Calculated properties

Formula	Method	Interfacial work of separation [J/m^2]	d_min (film–substrate) [Å]	Interface dipole barrier [eV]
P63mc MgTe(11-20) on I4/mmm Tb2O2Te(102), fit 2	r2SCAN+rVV10	0.626	1.95	1.83
Pnma Ca2GeO4(101) on P63/mmc MoTe2(0001)	r2SCAN+rVV10	0.361	3.07	-0.680